Mn at the Σ5 (310)[001] symmetric tilt grain boundary in fcc Rh, one solute atom per 0.91 nm² by r2SCAN (remark: this method missed its lab check) => solute binding energy at the most stable site relative to a substitutional site in bulk Rh, negative if bound -0.15 eV